First-principles data

SG4 gives TiNb5 in No. 65 a density of states within about 0.2 eV of the Fermi energy of 1.573 states/eV per atom. r2SCAN+rVV10 gives the IrCo2Ni (11-20) surface in No. 187 (slab thickness = 5.2 Å) (remark: doubtful: it includes the strain energy of another functional's geometry) a specific surface energy of 2.89 J/m². r2SCAN gives In3TeSeS2 in No. 2 an average volume per atom of 25.3 Å³ per atom. MS-B86bl predicts that Cs3CoH6 in No. 225 has a calculated bandgap of 2.40 eV. r2SCAN predicts that a (110) film of Ti4FeNi (about 8 Å thick, with Co for the outermost Fe) has a work function Φ of 4.10 eV. r2SCAN+SOC gives a neutral Pt monovacancy (site 2 of 2) in MgScPt4Si2 in No. 38 (cell size N_atoms = 24) a density of states within about 0.4 eV of the Fermi energy of 0.337 states/eV per atom. HSE12s gives Ga8TeSe5S2 in No. 1 a calculated max. energy gap near E_F of 1.446 eV and a calculated HOMO-LUMO gap of 1.446 eV. SevenNet-l3i5 (machine-learned potential) predicts that K2MgGeS4 in No. 121 has a G_Hill of 9.69 GPa, a Young's modulus E in the Hill approximation of 25.43 GPa, a C11 of 37.09 GPa, a C12 of 12.83 GPa, a C13 of 8.21 GPa and a C33 of 78.46 GPa. HSE06 gives a neutral Sn interstitial in Sr5Sn3 in Fmmm (32-atom cell, Sn-rich) (remark: doubtful: it includes the strain energy of another functional's geometry) a formation energy of 0.54 eV. r2SCAN+SOC gives Mg3Ir2PdIn3 in P-62m a density of states within about 0.2 eV of the Fermi energy of 0.372 states/eV per atom. PET-OMat-S (machine-learned potential) gives CaAg2Se2 in P-3m1 a B_0 of 51 GPa. r2SCAN+rVV10 gives Ta5Fe in No. 123 a density of states within about 0.2 eV of the Fermi energy of 0.852 states/eV per atom, an electron spin polarization in an energy window around E_F of 6.52 % and a largest local spin magnetic moment μ_spin of 1.707 μ_B. LDA gives the AuAg6Zn2 (1 1 0) surface in No. 12 (slab thickness = 11.4 Å) (remark: doubtful: it includes the strain energy of another functional's geometry) a specific surface energy of 1.56 J/m². BEEF-vdW gives the Y4RuCu3 (1 1 0) surface in No. 123 (slab thickness = 4.8 Å) (remark: doubtful: it includes the strain energy of another functional's geometry) a specific surface energy of 1.13 J/m². PBEsol predicts that Ti2CoNiPt4Al4 in No. 8 (remark: doubtful: the average over energy may be far from the value at the Fermi level itself, and can even change the other way) has a density of states within about 0.4 eV of the Fermi energy of 0.683 states/eV per atom. r2SCAN predicts that an Ir atom occupying a Te lattice site (3-fold site) in digallium pentatelluride in No. 87 (on 1 of 20 sublattice sites) has a substitution energy E_sub of 2.55 eV. LDA gives a Ta atom occupying a Mg lattice site in magnesium tetraboride in No. 62 (on 1 of 8 sublattice sites) (remark: doubtful: the moment doesn't fit the electron count, so bands are partly filled on this k-mesh) a net spin magnetization integrated over the cell of 0.555 μ_B and a largest local spin magnetic moment μ_spin of 0.221 μ_B. SevenNet-l3i5 (machine-learned potential) predicts that Ga8Al2N4As3P3 in No. 6 has a longitudinal wave velocity of the polycrystalline aggregate of 5.300 km s⁻¹, a v_t (polycrystal) of 2.622 km s⁻¹ and an elastic Debye temperature θ_D of 336.4 K. r2SCAN predicts that the (001) surface of CaCO3 in P-1 (6.2 Å film) has a specific surface energy of 0.41 J/m². Experiment gives CaCO3 (R-3c) a surface energy of 0.23 J/m² (experimental). r2SCAN gives a Zn atom occupying a Ga lattice site (next to 1 As and 3 Sb) in In4Ga2As3Sb3 in No. 1 (on 1 of 6 sublattice sites) a calculated HOMO-LUMO gap of 0.000 eV. r2SCAN predicts that a Ca atom occupying a Rh lattice site in L12 TiRh3 (on 1 of 24 sublattice sites) has a density of states within about 0.4 eV of the Fermi energy of 0.823 states/eV per atom. PBEsol+DMFT predicts that a neutral Ge monovacancy in wurtzite-stannite Cu2MnGeSe4 (cell size N_atoms = 32) has a largest persistent d-electron local moment in the paramagnet of 4.714 μ_B and a maximum equal-time d-shell moment of 4.747 μ_B. r2SCAN gives Zn6S5Se in No. 21 a B_0 of 76 GPa. r2SCAN predicts that a Na atom occupying a Lu lattice site (site 2 of 2) in X1-LSO (on 1 of 8 sublattice sites) has a substitution energy E_sub of 9.46 eV. r2SCAN+rVV10 gives a 2D form of B2NAs in No. 5 (N = 2 layers) an E_vac − E_VBM of 5.52 eV. r2SCAN+D3(BJ) predicts that Ta2Ge in No. 140 has an average volume per atom of 16.5 Å³ per atom. HSE06 predicts that Li substituting for Cu in L12 PdCu3 in Pm-3m (1 in 24) has a density of states within about 0.4 eV of the Fermi energy of 0.231 states/eV per atom. PBEsol predicts that BaRhCu2 in R-3m (remark: without LO-TO splitting) has a highest-frequency Γ mode without LO–TO splitting of 233 cm-1. HISS gives Yb2Ni4As3P in Amm2 a density of states within about 0.4 eV of the Fermi energy of 0.309 states/eV per atom and an energy of mixing ΔE_mix (reference states: YbNi2P2 and YbNi2As2, both in space group I4/mmm) of -0.575 meV per atom. LDA predicts that Ti3SiN2 in No. 194 has a density of states within about 0.4 eV of the Fermi energy of 0.399 states/eV per atom. AM05 gives K substituting for Sc in wolframite-type ScNbO4 in P2/c (1 in 8) a net spin magnetization integrated over the cell of 1.999 μ_B and a largest local spin magnetic moment μ_spin of 0.402 μ_B. PBEsol predicts that Ag substituting for Cu in Cu2B2SSe3 in C2 (1 in 8) has a calculated max. energy gap near E_F of 1.300 eV and a calculated HOMO-LUMO gap of 1.300 eV.